{"compound": "F_N centre near the interface of Al2O3-capped GaN(0001)", "system": "Ga-face GaN(0001)/Al2O3, interface no. 1, 4.7 Å on the GaN side", "method": "HISS", "remark": "one site in one model; the same calculation in HSE06 missed its lab check", "E(+2/0) − EV, with EV of GaN [eV]": 3.08}
{"compound": "an O vacancy near the interface of SiO2 on GaN(1-100)", "system": "1.5 Å into the amorphous SiO2 from interface 1, at a site bonded to 2 Si", "method": "HSE06", "remark": "one site in one model; a metastable level; a nearby site is lower; a lower state of another sort isn't counted; this method missed its lab check", "E(+1/0) − EV, with EV of GaN [eV]": 1.01, "depth of the (+1/0) level below the GaN conduction band minimum [eV]": 2.20, "+1/0 trap level above the valence band edge of amorphous SiO2 [eV]": 1.95, "EC − Et (+1/0, a-SiO2) [eV]": 5.52}